[r2SCAN+rVV10] Hg4Al2GeTe5Br8 (space group I-4, tetragonal): calculated density = 5.83 g/cc, energy above the lowest-energy combination of other phases = 82 meV atom⁻¹, cohesive energy (E_coh) = 2.53 eV per atom
[r²SCAN] W6RuC7 (space group P6_3/mmc, hexagonal): calculated density = 14.79 g/cc, energy above the lowest-energy combination of other phases = 93 meV atom⁻¹, cohesive energy (E_coh) = 7.73 eV per atom, density of states at the Fermi level = 0.22 per eV per atom